DFT (r2SCAN) predicts that Mn2Fe3AlB4 (Pmmm) has a G-modulus of 153 GPa and a Young's modulus of elasticity of 373 GPa.
DFT (r2SCAN) gives MgZr3CN3 (Pm-3m) a G-modulus of 179 GPa and a Young's modulus of elasticity of 428 GPa.
r2SCAN+rVV10 gives TaNbSi4 (F222) a G-modulus of 131 GPa and a Young's modulus of elasticity of 316 GPa.
r2SCAN+rVV10 gives Co2Ni5Ga4Sb4 (R3m) a G-modulus of 69 GPa and a Young's modulus of elasticity of 177 GPa.